{"formula": "GeSi7", "sg": "P-43m", "case": "Li at an interstitial site", "xc": "r²SCAN", "binding energy of an extra lithium atom to the host lattice [eV]": -0.29, "single-Li insertion potential [V]": -0.29, "effective volume of one added lithium atom [Å³]": 4.1, "change in total cell magnetisation on addition of one lithium atom [μ_B]": 0.00}
{"formula": "Ba3AlSb3", "sg": "Cmce", "xc": "r²SCAN+rVV10", "atomic volume [Å3/atom]": 38.5}
{"formula": "ZrCoCu", "sg": "Imma", "case": "(100) face", "xc": "r²SCAN", "surface energy per unit area [J/m^2]": 2.10}
{"formula": "MgZr8", "sg": "I4/mmm", "case": "(110) face", "xc": "r²SCAN", "surface energy per unit area [J/m^2]": 1.44}
{"formula": "Ti6N5", "sg": "C2/m", "case": "neutral vacant N site, N-rich", "xc": "r²SCAN", "formation enthalpy [eV]": 3.65}
{"formula": "HgCd4Te5", "sg": "R3m", "case": "Ag at an interstitial site", "xc": "r²SCAN+rVV10", "effective volume of one added silver atom [Å³]": 18.5, "change in total cell magnetisation on addition of one silver atom [μ_B]": 0.00}
{"formula": "YFe3Al2", "sg": "Cmmm", "xc": "r²SCAN", "ΔH_f [eV atom⁻¹]": -0.24}
{"formula": "pyrochlore Tb2Ti2O7", "xc": "r²SCAN+rVV10", "remark": "4f moments left out", "net magnetization [μ_B/atom]": 0.00}